Q: What does r2SCAN molecular dynamics give for the recoil ejection of HfF2 from the surface of hydroxylated monoclinic HfO2(-111) (2.3 terminal and 2.3 bridging OH per nm²) with OH replaced by F at 3.1 per nm² (HfF2 with its shared ligands kicked outward normal to the surface, its Hf bonded to 5 surface O atoms and its F atoms making 1 bonds to surface Hf, Hf 1.85 Å under the uppermost atom, 1.31 nm², 0 K) (remark: not checked against measurements; may be off, as the trajectory didn't conserve energy well)?
A: The estimated kinetic energy of outward center-of-mass motion of escaped HfF2O for a recoil of 17.37 eV is 0.30 eV.